r²SCAN run on a-In–Ga–Zn–O with cation ratio In:Ga:Zn = 2:1:3, Zn atom (bonded to 4 O; to 5 O without the defect; 3.95 Å from the defect) at an O vacancy holding one H (charge +1; as H on metal; the missing O was bonded to 1 Ga and 3 Zn; nearest metals Zn at 1.8 Å, Zn at 2.0 Å, Zn at 2.3 Å, Ga at 2.9 Å and Zn at 3.4 Å) (remark: such values missed their lab check; a learned potential made the glass) finished: C_Q(⁶⁷Zn) = 26.7 MHz, asymmetry parameter η of the electric field gradient tensor = 0.18
HSE06 on r²SCAN geometries run on amorphous In-Zn mixed oxide with a molar In-to-Zn ratio of 1:5, Zn atom (bonded to 4 O; 3.07 Å from the defect) at interstitial H (charge +1; as a hydroxyl; nearest metals Zn at 2.3 Å, Zn at 2.4 Å, Zn at 2.5 Å, Zn at 2.6 Å and Zn at 3.1 Å) (remark: such values missed their lab check; a learned potential made the glass) finished: C_Q(⁶⁷Zn) = 10.1 MHz
r²SCAN run on amorphous In-Ga-Zn oxide (In:Ga:Zn = 1:2:1), Zn atom (bonded to 5 O; 3.45 Å from the defect) at interstitial H (charge -1; as H on metal; nearest metals Ga at 1.5 Å, Ga at 2.6 Å, Ga at 2.8 Å, Ga at 3.4 Å and Zn at 3.4 Å) (remark: such values missed their lab check; a learned potential made the glass; usually not the lowest form at this charge; includes a lasting rearrangement of the glass) finished: C_Q(⁶⁷Zn) = 24.5 MHz, asymmetry parameter η of the electric field gradient tensor = 0.49
r²SCAN run on amorphous In-Zn mixed oxide with a molar In-to-Zn ratio of 2:1, Zn atom (bonded to 4 O at 2.01 to 2.08 Å), defect-free, quenched sample 5 (remark: such values missed their lab check; a learned potential made the glass) finished: C_Q(⁶⁷Zn) = 19.4 MHz, asymmetry parameter η of the electric field gradient tensor = 0.40
r²SCAN run on amorphous InGaZnO4, Zn atom (bonded to 4 O; 2.30 Å from the defect) at an O vacancy with one H 4.1 Å away (charge -1; as H on metal; the missing O was bonded to 2 Ga and 1 Zn; the metals nearest to the vacant site are In at 2.0 Å, In at 2.1 Å, In at 2.4 Å, Ga at 2.8 Å and Ga at 3.5 Å) (remark: such values missed their lab check; a learned potential made the glass; it may ionize in a larger cell; metals trap two of the electrons, and in HSE06 such forms are almost never as stable as charge +1) finished: C_Q(⁶⁷Zn) = 17.3 MHz, asymmetry parameter η of the electric field gradient tensor = 0.72
HSE06 on r²SCAN geometries run on amorphous Ga-Zn oxide (Ga:Zn = 1:1), Zn atom (bonded to 4 O at 1.89 to 1.99 Å), defect-free, quenched sample 3 (remark: such values missed their lab check; a learned potential made the glass) finished: C_Q(⁶⁷Zn) = -10.7 MHz
HSE06 on r²SCAN geometries run on amorphous In-Zn mixed oxide with a molar In-to-Zn ratio of 1:3, Zn atom (bonded to 4 O; 2.25 Å from the defect) at an O vacancy (charge +2; the missing O was bonded to 4 Zn; nearest metals Zn at 2.2 Å, Zn at 2.4 Å, Zn at 2.5 Å, Zn at 2.8 Å and Zn at 3.5 Å) (remark: such values missed their lab check; a learned potential made the glass) finished: C_Q(⁶⁷Zn) = 25.9 MHz
HSE06 on r²SCAN geometries run on a-In–Ga–Zn–O with cation ratio In:Ga:Zn = 3:1:1, Zn atom (bonded to 5 O; 4.00 Å from the defect) at an O vacancy holding one H (charge +1; as H on metal; the missing O was bonded to 1 In and 2 Ga; nearest metals Ga at 1.9 Å, Ga at 2.2 Å, In at 2.8 Å, In at 3.4 Å and In at 3.5 Å) (remark: such values missed their lab check; a learned potential made the glass) finished: C_Q(⁶⁷Zn) = -18.9 MHz
r²SCAN run on amorphous Ga-Zn mixed oxide with a molar Ga-to-Zn ratio of 2:1, Zn atom (bonded to 5 O; 3.50 Å from the defect) at interstitial H (charge -1; as H on metal; nearest metals Ga at 1.7 Å, Zn at 1.8 Å, Ga at 2.2 Å, Zn at 3.0 Å and Ga at 3.1 Å) (remark: such values missed their lab check; a learned potential made the glass; usually not the lowest form at this charge) finished: C_Q(⁶⁷Zn) = 23.0 MHz, asymmetry parameter η of the electric field gradient tensor = 0.81
LAK on r²SCAN geometries run on amorphous Ga-Zn oxide (Ga:Zn = 1:5), Zn atom (bonded to 5 O; 3.73 Å from the defect) at an O vacancy (charge 0; the missing O was bonded to 2 Ga and 1 Zn; nearest metals Ga at 1.3 Å, Ga at 1.5 Å, Zn at 2.6 Å, Zn at 3.1 Å and Zn at 3.1 Å) (remark: such values missed their lab check; a learned potential made the glass) finished: C_Q(⁶⁷Zn) = 29.3 MHz
HSE06 on r²SCAN geometries run on amorphous In-Zn mixed oxide with a molar In-to-Zn ratio of 1:2, Zn atom (bonded to 4 O; 3.57 Å from the defect) at an O vacancy with two H 4.3 Å away (charge 0; as two H on metals; the missing O was bonded to 4 In; the metals nearest to the vacant site are In at 2.2 Å, In at 2.7 Å, In at 2.7 Å, In at 2.9 Å and Zn at 3.0 Å) (remark: such values missed their lab check; a learned potential made the glass; includes a lasting rearrangement of the glass) finished: C_Q(⁶⁷Zn) = 29.3 MHz
LAK on r²SCAN geometries run on a-In–Ga–Zn–O with cation ratio In:Ga:Zn = 5:1:3, Zn atom (bonded to 4 O; 3.86 Å from the defect) at an O vacancy holding two H (charge 0; as two H on metals; the missing O was bonded to 2 In, 1 Ga and 1 Zn; nearest metals Zn at 2.1 Å, Ga at 2.1 Å, In at 2.2 Å, In at 2.3 Å and In at 3.4 Å) (remark: such values missed their lab check; a learned potential made the glass) finished: C_Q(⁶⁷Zn) = -23.9 MHz
r²SCAN run on amorphous In-Zn mixed oxide with a molar In-to-Zn ratio of 5:1, Zn atom (bonded to 4 O; 3.69 Å from the defect) at an O vacancy (charge +2; the missing O was bonded to 4 In; nearest metals In at 2.4 Å, In at 2.4 Å, In at 2.5 Å, In at 2.6 Å and Zn at 3.7 Å) (remark: such values missed their lab check; a learned potential made the glass; the sign means little, as η is near 1) finished: C_Q(⁶⁷Zn) = 15.4 MHz, asymmetry parameter η of the electric field gradient tensor = 0.90
LAK on r²SCAN geometries run on amorphous In-Zn oxide (In:Zn = 1:1), Zn atom (bonded to 3 O; to 4 O without the defect; 3.42 Å from the defect) at an O vacancy with one H 3.6 Å away (charge -1; as H on metal; the missing O was bonded to 1 In and 3 Zn; the metals nearest to the vacant site are In at 2.0 Å, Zn at 2.1 Å, In at 2.4 Å, In at 2.6 Å and Zn at 3.1 Å) (remark: such values missed their lab check; a learned potential made the glass; it may ionize in a larger cell; metals trap two of the electrons, and in HSE06 such forms are almost never as stable as charge +1) finished: C_Q(⁶⁷Zn) = 51.7 MHz
HSE06 on r²SCAN geometries run on a-In–Ga–Zn–O with cation ratio In:Ga:Zn = 3:1:2, Zn atom (bonded to 4 O; 3.25 Å from the defect) at an O vacancy (charge 0; the missing O was bonded to 3 In and 1 Ga; nearest metals In at 1.9 Å, In at 2.1 Å, In at 2.3 Å, Ga at 2.9 Å and Zn at 3.3 Å) (remark: such values missed their lab check; a learned potential made the glass) finished: C_Q(⁶⁷Zn) = 8.9 MHz
r²SCAN run on a-In–Ga–Zn–O with cation ratio In:Ga:Zn = 1:4:1, Zn atom (bonded to 4 O; 3.65 Å from the defect) at an O vacancy with one H 3.1 Å away (charge -1; as H on metal; the missing O was bonded to 3 Ga; the metals nearest to the vacant site are Ga at 1.6 Å, Ga at 2.3 Å, Ga at 2.6 Å, Ga at 3.0 Å and Zn at 3.2 Å) (remark: such values missed their lab check; a learned potential made the glass; it may ionize in a larger cell; metals trap two of the electrons, and in HSE06 such forms are almost never as stable as charge +1; includes a lasting rearrangement of the glass) finished: C_Q(⁶⁷Zn) = -10.8 MHz, asymmetry parameter η of the electric field gradient tensor = 0.84
r²SCAN run on amorphous Ga-Zn mixed oxide with a molar Ga-to-Zn ratio of 1:2, Zn atom (bonded to 4 O; 3.65 Å from the defect) at interstitial H (charge -1; as H on metal; nearest metals Zn at 1.7 Å, Zn at 1.8 Å, Zn at 1.9 Å, Zn at 2.6 Å and Zn at 3.3 Å) (remark: such values missed their lab check; a learned potential made the glass; usually not the lowest form at this charge) finished: C_Q(⁶⁷Zn) = 23.6 MHz, asymmetry parameter η of the electric field gradient tensor = 0.38
r²SCAN run on a-In–Ga–Zn–O with cation ratio In:Ga:Zn = 1:3:6, Zn atom (bonded to 4 O; 3.90 Å from the defect) at interstitial H (charge +1; as a hydroxyl; nearest metals Zn at 2.4 Å, Zn at 2.4 Å, Zn at 2.5 Å, In at 2.8 Å and Ga at 2.8 Å) (remark: such values missed their lab check; a learned potential made the glass; includes a lasting rearrangement of the glass) finished: C_Q(⁶⁷Zn) = 22.8 MHz, asymmetry parameter η of the electric field gradient tensor = 0.60
HSE06 on r²SCAN geometries run on a-In–Ga–Zn–O with cation ratio In:Ga:Zn = 2:3:1, Zn atom (bonded to 4 O; 3.45 Å from the defect) at an O vacancy (charge 0; the missing O was bonded to 2 Ga and 1 Zn; nearest metals Ga at 1.6 Å, Ga at 1.7 Å, Zn at 2.7 Å, Ga at 3.4 Å and Zn at 3.5 Å) (remark: such values missed their lab check; a learned potential made the glass; the sign means little, as η is near 1) finished: C_Q(⁶⁷Zn) = 13.0 MHz
LAK on r²SCAN geometries run on amorphous Ga-Zn mixed oxide with a molar Ga-to-Zn ratio of 5:1, Zn atom (bonded to 4 O; 2.83 Å from the defect) at an O vacancy (charge +2; the missing O was bonded to 2 Ga and 1 Zn; nearest metals Ga at 1.6 Å, Ga at 2.4 Å, Zn at 2.8 Å, Ga at 3.4 Å and Ga at 3.6 Å) (remark: such values missed their lab check; a learned potential made the glass) finished: C_Q(⁶⁷Zn) = 30.2 MHz
HSE06 on r²SCAN geometries run on a-In–Ga–Zn–O with cation ratio In:Ga:Zn = 5:1:6, Zn atom (bonded to 4 O; to 5 O without the defect; 2.57 Å from the defect) at an O vacancy (charge 0; the missing O was bonded to 2 In and 2 Zn; nearest metals In at 1.8 Å, In at 1.9 Å, Zn at 2.0 Å, Zn at 2.6 Å and Ga at 3.7 Å) (remark: such values missed their lab check; a learned potential made the glass) finished: C_Q(⁶⁷Zn) = 14.0 MHz
LAK on r²SCAN geometries run on a-In–Ga–Zn–O with cation ratio In:Ga:Zn = 2:1:2, Zn atom (bonded to 4 O; 2.36 Å from the defect) at interstitial H (charge -1; as a hydroxyl; nearest metals Zn at 2.4 Å, In at 2.5 Å, Zn at 2.6 Å, Zn at 3.0 Å and In at 3.0 Å) (remark: such values missed their lab check; a learned potential made the glass; it may ionize in a larger cell; metals trap two of the electrons, and in HSE06 such forms are almost never as stable as charge +1; includes a lasting rearrangement of the glass; the sign means little, as η is near 1) finished: C_Q(⁶⁷Zn) = -11.7 MHz
r²SCAN run on a-In–Ga–Zn–O with cation ratio In:Ga:Zn = 1:1:2, Zn atom (bonded to 5 O at 2.02 to 2.31 Å), defect-free, quenched sample 8 (remark: such values missed their lab check; a learned potential made the glass) finished: C_Q(⁶⁷Zn) = 22.6 MHz, asymmetry parameter η of the electric field gradient tensor = 0.48
r²SCAN run on amorphous In-Ga-Zn oxide (In:Ga:Zn = 3:2:1), Zn atom (bonded to 4 O; 2.53 Å from the defect) at interstitial H (charge +1; as a hydroxyl; nearest metals Ga at 2.3 Å, Zn at 2.5 Å, Ga at 2.7 Å, In at 2.7 Å and Ga at 3.0 Å) (remark: such values missed their lab check; a learned potential made the glass) finished: C_Q(⁶⁷Zn) = 25.4 MHz, asymmetry parameter η of the electric field gradient tensor = 0.68